DFT results

With HSE06, we obtain for trigonal NaBCNH$_3$ (P$\bar{3}$m1, #164) a net magnetic moment of 0.00 μB per atom.
Calculations on orthorhombic TlIn$_3$I$_4$ (Pmm2, #25) with HSE06 yield a calculated least direct gap of 1.78 eV.
Calculations on orthorhombic La$_3$NiN (Pnma, #62) with r²SCAN yield a spin polarisation of the current, negative for the minority spin of 0.0 %, a lowest plasma frequency of any direction of 1.74 eV, a highest plasma frequency of any direction of 2.30 eV, a resistivity times mean free path of 27.7 10⁻¹⁶ Ω m², a resistivity times mean free path, along the best axis of 23.3 10⁻¹⁶ Ω m² and a resistivity times mean free path, along the worst axis of 38.4 10⁻¹⁶ Ω m².
With PBE, we obtain for cubic LiThCu$_4$ (F$\bar{4}$3m, #216) a density of 8.54 g/cm³, an energy above competing phases of -7 meV/atom, a cohesive energy of 3.81 eV/atom and a states at Fermi level of 0.60 per eV per atom.